formula; symmetry; case; theory; result
AlSiAsSe; P3m1, trigonal; at 300 K; r2SCAN+rVV10; "a-axis lattice thermal conductivity 43 W m-1 K-1; phonon thermal conductivity along b 43 W m-1 K-1; c-axis lattice thermal conductivity 2.4 W m-1 K-1"
sodalite-type Al6Sr4O12S; -; -; r²SCAN; "average vibrational frequency of the strontium atoms 123 cm⁻¹; average vibrational frequency of the aluminum atoms 499 cm⁻¹; average vibrational frequency of the oxygen atoms 468 cm⁻¹; average vibrational frequency of the sulfur atoms 177 cm⁻¹"
CrBa3O6; Cmc2_1, orthorhombic; -; HSE; "ε_∞ 3.35; refractive index n 1.83; birefringence 0.133; reflectance in the transparent region below the gap 0.086; clamped-ion polarisability 21.2 Å³ per formula unit"
Zn3Ba2As2O2; I4/mmm, tetragonal; conduction-band electrons; HSE06 + SOC; maximum S²σ/τ at 300 K for abs(S) ≥ 100 μV/K 4.4 ×10¹⁰ W/(m K² s)
orthorhombic Ni2BaP4; -; conduction-band electrons; HSE06 + SOC; "Seebeck coefficient S at T = 300 K and doping concentration 1e+18 cm⁻³ 7 μV K⁻¹; Seebeck coefficient S at T = 300 K and doping concentration 1e+19 cm⁻³ 7 μV K⁻¹; Seebeck coefficient S at T = 300 K and doping concentration 1e+20 cm⁻³ 7 μV K⁻¹; Seebeck coefficient S at T = 300 K and doping concentration 1e+21 cm⁻³ 6 μV K⁻¹"
SrSeO4 (strontium selenate); Cmcm, orthorhombic; -; r²SCAN; "average vibrational frequency of the strontium atoms 133 cm⁻¹; average vibrational frequency of the selenium atoms 339 cm⁻¹; average vibrational frequency of the oxygen atoms 435 cm⁻¹"
wurtzite cadmium oxide; -; conduction-band electrons; HSE06 + SOC; "Seebeck coefficient S at T = 900 K and doping concentration 1e+18 cm⁻³ -414 μV K⁻¹; Seebeck coefficient S at T = 900 K and doping concentration 1e+19 cm⁻³ -226 μV K⁻¹; Seebeck coefficient S at T = 900 K and doping concentration 1e+20 cm⁻³ -84 μV K⁻¹"
Tl2PbCuN6O12; Fmmm, orthorhombic; -; r²SCAN; "square root of the a-axis mean-square displacement of O at 298 K 0.160 angstrom; u_rms(O) along b at 298 K 0.155 angstrom; u_rms,∥c(O, 298 K) 0.171 angstrom"